Computed values

NiCu<sub>2</sub> intermetallic [Fm-3m, cubic], lattice parameters set to NiPt<sub>2</sub> values; DFT-r2SCAN (remark: without LO-TO splitting); highest phonon wavenumber at q = 0 (without LO–TO splitting): 188 cm⁻¹
Nb2AlC MAX phase [P63/mmc]; DFT-r2SCAN; cell volume per atom: 14.5 Å³ per atom
hexagonal-diamond Ge [P63/mmc], -2.25% uniaxial strain along [11-20]; GFN1-xTB (tight binding); lowest Γ-point phonon frequency excluding acoustic modes (imaginary reported as negative): 47.56 cm⁻¹
hafnium platinum sulfide HfPtS<sub>4</sub> [P2/m, monoclinic], -1.2% (100) biaxial strain; r2SCAN+rVV10; cell volume per atom: 20.3 Å³ per atom
Cu<sub>7</sub>In<sub>3</sub> intermetallic [C2, monoclinic], -1% [010] uniaxial strain; DFT-PBEsol; calculated bandgap energy: 0.00 eV
MgAgZnSi [F-43m]; DFT-PBEsol; density ρ: 5.701 g/cm^3; average nearest-neighbor distance: 2.774 Å; length of lattice vector a: 6.406 Å; Si-site bond length averaged over the 8 nearest neighbours: 2.774 Å
lithium vanadium oxide LiV<sub>2</sub>O<sub>4</sub> [P2/m, monoclinic]; vdW-DF; net spin moment: 0.43 μ_B/atom
gallium aluminum arsenide GaAl<sub>2</sub>As<sub>3</sub> [I-4m2, tetragonal], -1% (001) biaxial strain; GFN1-xTB (tight binding); E(ε) − E(0): 1.145 meV atom⁻¹; mean biaxial stress (tension positive): -0.827 GPa
cubic CsPbBr<sub>3</sub> [Pm-3m, cubic]; vdW-DF-cx; calculated minimum direct band gap: 1.753 eV
iron hafnium oxide FeHf<sub>2</sub>O<sub>5</sub> [Cmcm, orthorhombic]; DFT-r2SCAN; largest atomic spin magnetic moment: 3.650 μB
lead zirconium hafnium oxide Pb<sub>2</sub>ZrHfO<sub>6</sub> [Pmm2, orthorhombic], +2% (001) biaxial strain, out-of-plane dimension fixed; rSCAN (remark: doubtful); hole effective mass (harmonic mean over directions): 0.664 m_e
GeC4Si3 [P3m1], at 5 GPa; DFT-PBE; cell volume per atom: 10.9 Å³ per atom